Calculated properties

[r2SCAN+rVV10] B2 calcium telluride: formation energy from the elements = -1.58 eV per atom; vs lab value: CaTe (Fm-3m): formation enthalpy = -63 kcal/mol
[r2SCAN meta-GGA] chalcopyrite cadmium germanium arsenide, (1 0 2) surface plane: surface energy γ = 0.59 J m⁻²
[r2SCAN meta-GGA] ordered PtHg0.25Zn0.75 (space group P4/mmm): computed electronic band gap = 0.00 eV
[GGA-PBEsol] Cu7MgGe8O24 (space group P2/m): magnetic moment = 0.00 μ_B/atom
[r2SCAN+rVV10] Tl2PdAs4Se6S2 (space group P-1): ρ = 5.70 g cm⁻³, E_coh = 3.16 eV per atom
[r2SCAN+U] Al2VO5 (space group Cmcm) (remark: the magnetic order is undecided): magnetic moment = 0.12 μ_B/atom
[r2SCAN meta-GGA] Zr3AlC3 (space group P63/mmc): lowest principal value of ρe-ph at 300 K from the r2SCAN functional = 20.93 μΩ cm, ratio of the largest to the smallest principal resistivity calculated with r2SCAN = 4.83, Ziman resistivity ρe-ph at T = 77 K (r²SCAN) = 2.16 μΩ cm, r2SCAN phonon-limited TCR at 300 K = 0.453 % per K, τ_Drude (300 K, r2SCAN) = 15.3 fs, ħω_p (r²SCAN) = 3.36 eV
[Boltzmann equation in r2SCAN+rVV10] Ge4Te3S (space group R-3m), temperature: 300: lattice thermal conductivity (κxx + κyy + κzz)/3 at 300 K (r2SCAN, BTE) = 3.11 W/(m·K), lattice thermal conductivity along the least conductive direction at 300 K (BTE, r2SCAN) = 0.86 W/(m·K), r2SCAN Boltzmann-transport lattice thermal conductivity anisotropy (highest/lowest direction) at 300 K = 4.92, ⟨Γ/ω⟩ (phonon BTE, r2SCAN, 300 K) = 2.01 %, off-diagonal fraction κOD/κL at 300 K (BTE, r2SCAN) = 5.29 %